{"formula": "Mo₃Ta", "sg": "Immm", "xc": "PET-OMAD-S (machine-learned potential)", "bulk elastic modulus [GPa]": 242}
{"formula": "In₆ZnY", "sg": "P4/mmm", "case": "neutral Y monovacancy (V_Y), 32-atom supercell", "xc": "DFT-LDA", "N(E) within ~0.4 eV of EF [states/eV per atom]": 0.503}
{"formula": "IrNiGe2Si2", "sg": "R-3m", "case": "neutral Ni vacancy, 24-atom cell, from the pure elements", "xc": "PET-OMat-S (machine-learned potential)", "formation enthalpy [eV]": 1.9}
{"formula": "AlIn₂Sb₃(010)", "sg": "Imm2", "case": "6.8 Å thick layer", "xc": "HSE", "ionization energy [eV]": 5.0}
{"formula": "Nb5MoSn2", "sg": "P-4m2", "xc": "GGA-PBEsol", "mean atomic volume [Å³ per atom]": 18}
{"formula": "Sr2AgAl", "sg": "P21/m", "xc": "r2SCAN+SOC", "formation energy from the elements [eV/atom]": -0.2}
{"formula": "CrMo₄V₈(100)", "sg": "C2/m", "case": "8.5 Å thick layer", "xc": "HSE", "theoretical electronic band gap [eV]": 0.0}
{"formula": "Mg13Mn", "sg": "C2/m", "case": "(110) surface, 14.2 Å film", "xc": "DFT-LDA", "remark": "not the ground state; doubtful", "near-EF spin polarization [%]": -19.03}
{"formula": "RhTaP", "sg": "Pnma", "xc": "vdW-DF2", "remark": "doubtful: it includes the strain energy of another functional's geometry", "formation energy from the elements [eV/atom]": -0.4}
{"formula": "Ti6PtNiSi8", "sg": "Pm", "xc": "SCAN+rVV10", "N(E) within ~0.4 eV of EF [states/eV per atom]": 0.546}
{"formula": "Al₅PtRh₄", "sg": "P4/mmm", "xc": "rev-vdW-DF2", "N(E) within ~0.4 eV of EF [states/eV per atom]": 0.320}
{"formula": "Hf2CSn", "sg": "R3m", "case": "(11-20) surface, 4.9 Å film", "xc": "HSE", "N(E) within ~0.2 eV of EF [states/eV per atom]": 0.453}
{"formula": "Pb2HfNbO6", "sg": "I4mm", "case": "neutral Nb-on-Pb antisite, 30-atom cell", "xc": "r²SCAN", "N(E) within ~0.4 eV of EF [states/eV per atom]": 0.288}
{"formula": "Zn₁₂CoMg", "sg": "C2/m", "case": "neutral Zn monovacancy (V_Zn) (site 2 of 4), 28-atom supercell", "xc": "r²SCAN", "N(E) within ~0.4 eV of EF [states/eV per atom]": 0.297}
{"formula": "Ni₃CoTa₄Ti₈", "sg": "I4/mmm", "xc": "r²SCAN", "mean atomic volume [Å³ per atom]": 15}
{"formula": "YLaS₂", "sg": "R3̄m", "xc": "HSE", "N(E) within ~0.4 eV of EF [states/eV per atom]": 0.396}
{"formula": "Zr5Zn2Sn", "sg": "Fmmm", "case": "neutral Sn vacancy, 32-atom cell, from the pure elements", "xc": "r²SCAN", "remark": "doubtful: it includes the strain energy of another functional's geometry", "formation enthalpy [eV]": 3.8}
{"formula": "ZnAs₂", "sg": "I4₁22", "case": "neutral As-on-Zn antisite defect (As_Zn), 24-atom supercell", "xc": "r²SCAN", "theoretical E_LUMO − E_HOMO [eV]": 0.000}
{"formula": "Ni3P", "sg": "Cmcm", "xc": "HSE", "theoretical electronic band gap [eV]": 0.0, "observed": "Ni3P (I-4): band gap = 0 eV (a metal, no gap)"}
{"formula": "Sr2Ru3O8", "sg": "C2/m", "xc": "r²SCAN", "N(E) within ~0.4 eV of EF [states/eV per atom]": 0.280, "near-EF spin polarization [%]": -89.45, "highest spin moment of any atom [Bohr magnetons]": 1.307}
{"formula": "Hf5TaC2", "sg": "P3m1", "case": "neutral H interstitial, 32-atom cell, from the pure elements", "xc": "r²SCAN", "formation enthalpy [eV]": -0.8}
{"formula": "Sc2S3", "sg": "P-3m1", "case": "sheet, 1 layer", "xc": "rev-vdW-DF2", "hole effective mass (harmonic mean over directions) [m₀]": 0.350}
{"formula": "GaAlPtRh₂IrMn₂", "sg": "I2₁2₁2₁", "xc": "GGA-PBEsol", "N(E) within ~0.4 eV of EF [states/eV per atom]": 0.389, "near-EF spin polarization [%]": 37.91, "highest spin moment of any atom [Bohr magnetons]": 3.619, "ΔH_mix relative to Mn₂IrRh₂PtAl₂ (P4̄m2) and Mn₂IrRh₂PtGa₂ (P4̄m2) [meV/atom]": -0.769}
{"formula": "Sc4Ni2ZnGa", "sg": "R-3m", "case": "(10-10) surface, 5.3 Å film", "xc": "PET-OMat-S (machine-learned potential)", "surface formation energy [J m-2]": 1.3}
{"formula": "Pt₈Co(100)", "sg": "I4/mmm", "case": "4.1 Å thick layer", "xc": "HSE", "theoretical electronic band gap [eV]": 0.0}
{"formula": "Cu₂Ag₃(101)", "sg": "P4/nmm", "case": "5.6 Å thick layer", "xc": "HSE", "theoretical electronic band gap [eV]": 0.0}
{"formula": "Cu₂SiSe₂S", "sg": "Cmc2₁", "xc": "r²SCAN", "formation energy from the elements [eV/atom]": -0.4}
{"formula": "In₆Pd₄Sr", "sg": "I4̄2m", "xc": "r²SCAN", "N(E) within ~0.4 eV of EF [states/eV per atom]": 0.427}
{"formula": "ordered Sc₀.₈In₀.₂N", "sg": "R3̄m", "xc": "r²SCAN", "length of lattice vector a [Å]": 3.219, "c [Å]": 39.15}
{"formula": "CoAlCl6", "case": "sheet", "xc": "r²SCAN", "ionization energy [eV]": 7.5}
{"formula": "Ta4W3Mo", "sg": "Pmmm", "case": "Pb substituting for Ta (next to 4 Mo and 4 W), 1 in 16", "xc": "HSE", "ΔE_sub [eV]": 2.4}
{"formula": "V₂Ta₃C₅", "sg": "C2/m", "case": "Ge incorporated on the C sublattice (Ge_C) (next to 3 Ta and 3 V), 1-in-15 replacement", "xc": "rMS-RPBEl", "remark": "doubtful: it includes the strain energy of another functional's geometry", "ΔE_sub [eV]": 2.6}